DFT results

| compound | space group | case | functional | result |
|---|---|---|---|---|
| Mg<sub>4</sub>LaZn<sub>8</sub> | C2/m, no. 12 | neutral vacant zinc site (site 2 of 4), 26-atom cell | r²SCAN | density of states within about 0.4 eV of the Fermi energy 0.322 states/eV per atom |
| Y2Au2Sn | P42/mnm | - | v2-sregTM | density of states within about 0.4 eV of the Fermi energy 0.470 states/eV per atom |
| Rh<sub>4</sub>NiSi<sub>2</sub> | R-3m, no. 166 | neutral vacant rhodium site (5-fold site), 28-atom cell | MN12-L | density of states within about 0.4 eV of the Fermi energy 0.622 states/eV per atom |
| Ca2PtSi | P21/m | - | PBEsol | density of states within about 0.4 eV of the Fermi energy 0.548 states/eV per atom |
| Sc6ZnSb2 | P-62m | neutral Zn-on-Sb antisite, 27-atom cell | HSE06 | density of states within about 0.4 eV of the Fermi energy 0.840 states/eV per atom |
| La<sub>4</sub>Ni<sub>3</sub>O<sub>8</sub> | I4/mmm, no. 139 | phosphorus incorporated on the nickel sublattice (site 2 of 2), 1 in 6 | PBEsol | density of states within about 0.4 eV of the Fermi energy 0.219 states/eV per atom; spin polarisation near the Fermi level -20.75 %; total spin moment m<sub>s</sub> of the cell 1.927 μ_B; largest single-site spin moment (m<sub>max</sub>) 0.816 μ_B |
| NiCo2Pt | P3m1 | - | HSE12s | density of states within about 0.4 eV of the Fermi energy 0.407 states/eV per atom; spin polarisation near the Fermi level -44.73 %; largest single-site spin moment (m<sub>max</sub>) 2.180 μ_B |
| Hf<sub>4</sub>IrZn<sub>3</sub> | Pmmm, no. 47 | neutral vacant hafnium site (next to 6 Hf, 2 Ir and 6 Zn), 32-atom cell | r2SCAN+SOC | density of states within about 0.4 eV of the Fermi energy 0.471 states/eV per atom |